Computed values

Sc5Pd4Si6 [Immm] was studied in r2SCAN meta-GGA, where its resistivity × MFP, worst axis equals 61.2 ×10⁻¹⁶ Ω m². Within r2SCAN meta-GGA, LaNi2Ge [R-3m] (remark: metallic, and in good metals electrons carry most of the heat) is found to have an electronic part of the thermal conductivity at room temperature derived from the electrical resistivity via the W–F law of 39 W m⁻¹ K⁻¹, a ratio of bulk to shear moduli (K/G) of 3.71, a longitudinal sound velocity of 4.27 km s⁻¹, a S-wave velocity VS of 1.90 km s⁻¹, a mean acoustic wave velocity of 2.15 km s⁻¹, a Debye temperature of 244 K and a minimal lattice thermal conductivity (k_min) of 0.65 W m⁻¹ K⁻¹. TbNiSb2 [P4/nmm] was studied in r2SCAN meta-GGA, where its interband imaginary permittivity ε″ at 3 eV equals 10 and its interband imaginary permittivity ε″ at 5 eV equals 8.9. trigonal PtNpPH [P3m1] was studied in r2SCAN meta-GGA, where its cell volume per atom equals 15.2 Å³ per atom. Within r2SCAN meta-GGA, tetragonal PdZrHfMg [P4mm] is found to have a bulk modulus B0 of 94 GPa. HfGaSi [Cmcm] was studied in r2SCAN meta-GGA, where its C11 equals 225 GPa, its C12 equals 70.8 GPa, its C13 equals 120 GPa, its C22 equals 186 GPa, its C23 equals 61.4 GPa and its C33 equals 246 GPa. monoclinic Pd8SiAs2 [C2/m] was studied in r2SCAN meta-GGA, where its plasma frequency equals 4.20 eV, its Fermi velocity vF (rms) equals 5.39 ×10⁵ m/s, its ρ·λ equals 16.0 ×10⁻¹⁶ Ω m², its minimum unscreened plasma frequency equals 3.34 eV, its maximum plasma frequency equals 4.72 eV and its ρ0λ along the best axis equals 14.0 ×10⁻¹⁶ Ω m². monoclinic ZrNiPr2O6 [P2_1/c] was studied in r²SCAN+U, where its nearest-neighbour Zr–O distance equals 2.08 Å, its nearest-neighbour Ni–O distance equals 2.10 Å and its nearest-neighbour Pr–O distance equals 2.37 Å.